Calculated properties

At the TASK level, tetragonal Mg2SSe in P-4m2, no. 115 shows a theoretical bandgap energy of 5.0 eV.

According to TASK, orthorhombic HfCo5 in Cmmm, no. 65 has a theoretical bandgap energy of 0.0 eV.